Calculated properties

Task: estimate the DFT-PBEsol result for SnGe2S3 (I4/mmm) (on the lattice of SnGe2Se3).
Answer: mean distance to the nearest neighbour 2.642 Å and mean distance from the S site to its 6 nearest neighbours 2.853 Å

Task: estimate the DFT-PBEsol result for monoclinic LaY3O6 (Cm) (+1.6% [001] uniaxial strain, lateral dimensions fixed).
Answer: mean distance to the nearest neighbour 2.262 Å, shortest distance from La to its first shell of neighbours 2.330 Å and longest distance from La to its first shell of neighbours 2.796 Å

Q: What does DFT-PBEsol give for a nanosheet of InSbTe3 (in-plane ε_xx = ε_yy = +1.6%)?
A: The mean distance to the nearest neighbour is 2.966 Å, the height between the outermost atoms is 6.934 Å, the shortest distance from Te to its first shell of neighbours is 2.870 Å and the longest distance from Te to its first shell of neighbours is 3.138 Å.

Q: What does DFT (r2SCAN) give for hexagonal TaB2 (P63/mmc) (in the WB2 lattice)?
A: The mean distance to the nearest neighbour is 1.924 Å and the mean distance from the Ta site to its 10 nearest neighbours is 2.345 Å.

Task: estimate the DFT-PBE result for tetragonal K2TaNbO6 (P4mm) (+1.6% biaxial (001) strain at constant perpendicular cell length).
Answer: mean distance to the nearest neighbour 2.137 Å, shortest distance from O to its first shell of neighbours 1.876 Å and longest distance from O to its first shell of neighbours 2.043 Å

Task: estimate the DFT-PBEsol result for monoclinic RuNi2Cu2 (C2/m) (+3% biaxial (100) strain at constant perpendicular cell length).
Answer: mean distance to the nearest neighbour 2.515 Å, shortest distance from Ni to its first shell of neighbours 2.522 Å and longest distance from Ni to its first shell of neighbours 2.725 Å

Task: estimate the DFT-PBE result for a nanosheet of Re2Se3S (in the Ta2Se3S lattice).
Answer: mean distance to the nearest neighbour 2.471 Å, height between the outermost atoms 3.295 Å and mean distance from the Re site to its 6 nearest neighbours 2.536 Å

Q: What does DFT-PBEsol give for a nanosheet of In2SeS (in-plane ε_xx = ε_yy = +3%)?
A: The mean distance to the nearest neighbour is 2.587 Å, the height between the outermost atoms is 5.301 Å, the shortest distance from Se to its first shell of neighbours is 2.655 Å and the longest distance from Se to its first shell of neighbours is 2.675 Å.

Task: estimate the rev-vdW-DF2 result for ZnSnS2 (P-6m2) (on the lattice of CdSnS2).
Answer: mean distance to the nearest neighbour 2.547 Å and mean distance from the Zn site to its 3 nearest neighbours 2.388 Å

Q: What does DFT-PBEsol give for a nanosheet of CuSnO2 (in-plane uniaxial ε = +0.8%, ⊥ shortest lattice translation)?
A: The mean distance to the nearest neighbour is 2.002 Å, the height between the outermost atoms is 1.517 Å, the shortest distance from Cu to its first shell of neighbours is 1.920 Å, the longest distance from Cu to its first shell of neighbours is 1.938 Å and the transverse strain in the plane is -0.366 %.

Task: estimate the r2SCAN+D3(BJ) result for Ga6Al2TeSe7 (P3m1) (+1% biaxial strain in the (10-10) plane, other dimensions held).
Answer: mean distance to the nearest neighbour 2.466 Å, shortest distance from Al to its first shell of neighbours 2.453 Å and longest distance from Al to its first shell of neighbours 2.486 Å

Task: estimate the DFT-PBEsol result for a sheet of InBiSb4Se6Te3 (+2.4% biaxial strain in its plane).
Answer: mean distance to the nearest neighbour 2.837 Å, height between the outermost atoms 6.985 Å, shortest distance from In to its first shell of neighbours 2.718 Å and longest distance from In to its first shell of neighbours 2.718 Å

Task: estimate the DFT-PBE result for a nanosheet of Mn2PVS6.
Answer: mean distance to the nearest neighbour 2.213 Å, height between the outermost atoms 3.098 Å, lattice constant a 6.103 Å and mean distance from the V site to its 4 nearest neighbours 2.223 Å

Q: What does DFT-PBE give for monoclinic Sn3GeSi2N8 (C2) (+1.6% [010] uniaxial strain, lateral dimensions fixed)?
A: The mean distance to the nearest neighbour is 1.829 Å, the shortest distance from Ge to its first shell of neighbours is 1.917 Å and the longest distance from Ge to its first shell of neighbours is 1.922 Å.

Task: estimate the DFT-PBE result for orthorhombic W4Ag (Fmmm) (+2.4% biaxial (001) strain at constant perpendicular cell length).
Answer: mean distance to the nearest neighbour 2.752 Å, shortest distance from Ag to its first shell of neighbours 2.810 Å and longest distance from Ag to its first shell of neighbours 3.354 Å

Task: estimate the DFT-PBEsol result for cubic Mo4GaSe8 (+1.6% biaxial (001) strain at constant perpendicular cell length).
Answer: mean distance to the nearest neighbour 2.454 Å, shortest distance from Se to its first shell of neighbours 2.446 Å and longest distance from Se to its first shell of neighbours 2.743 Å

Task: estimate the DFT (r2SCAN) result for monoclinic HfTi2VO8 (Pm) (+2.4% [100] uniaxial strain, lateral dimensions fixed).
Answer: mean distance to the nearest neighbour 1.920 Å, shortest distance from O to its first shell of neighbours 1.794 Å and longest distance from O to its first shell of neighbours 2.152 Å

Task: estimate the DFT-PBEsol result for In3AlO6 (R3) (+1.5% uniaxial strain along [1-100], other dimensions held).
Answer: mean distance to the nearest neighbour 2.005 Å, shortest distance from Al to its first shell of neighbours 1.920 Å and longest distance from Al to its first shell of neighbours 1.999 Å

Q: What does DFT (LDA) give for Hf2Ti7 (Amm2) (+3% uniaxial strain along [100], other dimensions held)?
A: The mean distance to the nearest neighbour is 2.671 Å, the shortest distance from Hf to its first shell of neighbours is 2.603 Å and the longest distance from Hf to its first shell of neighbours is 3.086 Å.

Q: What does DFT-PBE give for trigonal LaSc2N3 (P-3m1) (in the YSc2N3 lattice)?
A: The mean distance to the nearest neighbour is 2.292 Å and the mean distance from the La site to its 6 nearest neighbours is 2.482 Å.

Q: What does DFT-PBEsol give for L10 CuNi (+3% [100] uniaxial strain, lateral dimensions fixed)?
A: The mean distance to the nearest neighbour is 2.466 Å, the shortest distance from Cu to its first shell of neighbours is 2.466 Å and the longest distance from Cu to its first shell of neighbours is 2.540 Å.

Q: What does DFT-PBE give for a nanosheet of WS2?
A: The mean distance to the nearest neighbour is 2.420 Å, the height between the outermost atoms is 3.145 Å, the lattice constant a is 3.186 Å and the mean distance from the W site to its 6 nearest neighbours is 2.420 Å.

Q: What does DFT-PBEsol give for IrNi3Ge2Si2 (Pm) (+4.5% biaxial strain in the (100) plane, other dimensions held)?
A: The mean distance to the nearest neighbour is 2.380 Å, the shortest distance from Ge to its first shell of neighbours is 2.408 Å and the longest distance from Ge to its first shell of neighbours is 2.905 Å.

Q: What does DFT-PBE give for hexagonal CsMnI3 (P63/mmc) (+2.4% shear, axes [1-100] and [0001])?
A: The mean distance to the nearest neighbour is 3.162 Å, the shortest distance from Cs to its first shell of neighbours is 4.183 Å and the longest distance from Cs to its first shell of neighbours is 4.387 Å.